Calculated properties

| Formula | Case | Functional | Remark | Result |
|---|---|---|---|---|
| α-cristobalite SiO2(101) with 4.9 single silanols per nm² | reaction O-H* + BCl3 + NH3 → O-BCl2* + NH3·HCl (first ligand exchange), 1.63 nm² cell | r²SCAN+rVV10 | - | top of the slab's occupied states referenced to vacuum before the step -8.31 eV; slab LUMO energy relative to vacuum before the reaction step -1.59 eV |
| (100)-oriented Si0.5Ge0.5 with a 2×1 surface whose dimer atoms each carry one H | etch step (*Si)2Si(OH)2 + H2O(g) + H2O(g) → (*Si)Si(OH)3 + *SiH + H2O(g) (H2O breaking the Si-Si back bond, with a second H2O as the proton's relay; once the site has reacted with 1 H2O), initial d(Si–O) = 1.64 and 1.65 Å, d(Si–Si) = 2.36 and 2.36 Å at the reacting Si, 2.36 Å bond cleaved, 1.22 nm² supercell | r²SCAN+rVV10 | its k-points omit Γ, so the gap may be too wide; one random arrangement of the alloy | highest occupied orbital energy of the initial slab on the absolute vacuum scale -4.97 eV; lowest unoccupied level of the slab relative to the vacuum level before reaction -3.26 eV; vacuum-referenced energy of the slab's highest occupied state after reaction and desorption of any volatile product -5.14 eV |